Within DD-PBE0, interstitial Cl in a non-crystalline In-Ga-Zn mixed oxide (In:Ga:Zn = 2:1:2 by moles of metal) (E_F at the CBM, referenced to ½Cl₂) (remark: a learned potential made the glass; not checked against measurements) is found to have a site-to-site variation (standard deviation) of ΔH_f for the defect with charge -1 of 0.52 eV. the dissociation of adsorbed CH₃CH₂OH into adsorbed CH₃CH₂O and H on CH₂CHCHCH₂-precovered Ru(0001) (2.0 CH₂CHCHCH₂ per nm²) (supercell area of 1.02 nm²) was studied in harmonic transition-state theory on optB88-vdW//rev-vdW-DF2 (remark: the same calculation in rev-vdW-DF2 missed its lab check on clean surfaces' barriers; any barrier to entering the layer is left out), where its log10 of the reactive uptake coefficient at 300 °C, excluding site blocking by the layer equals -0.8.